Simulation summary

Within r²SCAN-D4//ωB97X-D3(BJ), cleavage of the SiBrI–F bond in gas-phase SiFBrI (remark: not checked against measurements) is found to have a bond dissociation energy at 0 K of 4.89 eV.